clean Ir(111), surface Ir atom (bonded to 9 Ir, and to N of the adsorbate; 0.2 Å above the adsorbate-free surface's top heavy atom) beside intact adsorbed NF3, areal coverage of 0.98 per square nanometer / PBEsol ΔSCF on r2SCAN+rVV10 geometries (remark: its lab check passed, but had no case like this; at best metastable, as a reacted form is lower) / Ir 4f7/2 XPS peak position on a Fermi-referenced binding-energy scale calibrated with one measured line 60.78 eV / Ir 4f7/2 core-level shift with respect to the substrate line -0.03 eV